{"compound": "XeC₂O₄F₂", "space_group": "#12", "system": "P = 1.5 GPa", "method": "r2SCAN+D3(BJ)", "computed direct band gap [eV]": 3.904}
{"compound": "Hg₂Mg₂SSe₃", "space_group": "#156", "method": "MS1", "computed direct band gap [eV]": 0.367}
{"compound": "GaCd₂CuTe₄", "space_group": "#31", "method": "evGW@r2SCAN", "computed direct band gap [eV]": 1.322, "optical transition energy (median) [eV]": 4.795}
{"compound": "LiF5", "space_group": "I41/amd", "method": "DFT-LDA", "computed direct band gap [eV]": 1.069}
{"compound": "SnCu₂Te₃", "space_group": "#44", "system": "P = 1 GPa", "method": "HSE12s", "remark": "doubtful", "computed direct band gap [eV]": 0.440}
{"compound": "C₃H₂₀N₄O₁₀", "space_group": "#42", "system": "P = 3 GPa", "method": "DD-RSH-CAM", "computed direct band gap [eV]": 10.16}
{"compound": "dithallium oxide", "space_group": "#166", "method": "HSE06+D3(BJ)", "computed direct band gap [eV]": 1.207}
{"compound": "wolframite InTaO4", "space_group": "P2/c", "system": "-1% biaxial strain in the (010) plane", "method": "HSE06 hybrid DFT", "computed direct band gap [eV]": 5.541, "optical transition energy (median) [eV]": 9.852}